Computed values

1. Li6NaO20RbSi8 (space group #12): r²SCAN+rVV10 particle elongation (Gibbs–Wulff construction) 1.18, surface area fraction of the dominant form on the equilibrium crystal shape 65 %, degree of sphericity of the equilibrium crystal habit 0.68
2. Ba2S3Sc (space group #12): HSE06 calculated E_gap 0.00 eV
3. Ni5Pt3 (space group #10): r2SCAN maximum atomic magnetic moment μ_max 0.97 μB, μ_0M_s 0.60 T, unsigned degree of spin polarisation at E_F 50 %, E(lowest non-FM order) − E(FM) 72 meV per magnetic atom
4. Al2Au2Fe3 (space group #139): r2SCAN shear modulus 51 GPa, elastic modulus (E) 138 GPa
5. Mg4SSe3 (space group #221): r2SCAN heat of formation -1.50 eV/atom
6. AlHfTe2 (space group #164): r2SCAN heat of formation -0.37 eV/atom
7. BeCd2S4Zn (space group #7): r2SCAN heat of formation -0.94 eV/atom
8. Mg3O10W2 (space group #2): r²SCAN+U heat of formation -2.42 eV/atom
9. Cr2O7Ti2 (space group #2): r²SCAN+U volume per atom 10.2 Å³/atom
10. NiPd4Pt8Al (space group P4/mbm), (103) surface: PET-MAD, on structures that it relaxed and DFT didn't (remark: on (103), O next to Al and Pt, H to Pt) dissociative adsorption energy of H2O with fragments on neighboring sites, relaxed and evaluated with a machine-learned potential -0.72 eV
11. EuAg7Cd4InSn3Te12S4 (space group P1): HSE06 calculated E_gap 0.59 eV
12. B4InKNb2O12 (space group #7): r2SCAN B_0 37 GPa